First-principles data

[DFT-HSE06] Al₃B₂As₅ [I4̄m2]: theoretical bandgap energy = 1.32 eV
[DFT-HSE06] Al2Se3 [R-3]: theoretical bandgap energy = 1.95 eV; vs measured: Al2Se3 (α): band gap = 3.1 eV
[BEEF-vdW] Ga₃InN₃As [Cm]: theoretical bandgap energy = 0.00 eV
[HSEsol] Pd₃Hf [Pm3̄m]: theoretical bandgap energy = 0.00 eV
[HSEsol] face-centered cubic Ir, +0.8% isotropic strain within the (111) plane: theoretical bandgap energy = 0.00 eV; vs measured: unstrained Ir (fcc, Fm-3m): band gap = 0 eV (a metal, no gap)
[HLE16] ordered Mg₀.₅Cd₀.₅S₀.₅Se₀.₅ [R3m]: theoretical bandgap energy = 2.69 eV
[DFT-PBEsol] GaRbGeBr₂Cl₄ [C2]: theoretical bandgap energy = 2.38 eV
[HISS] ordered Sn₀.₂₅Si₀.₅Ge₀.₂₅ [Cm]: theoretical bandgap energy = 0.69 eV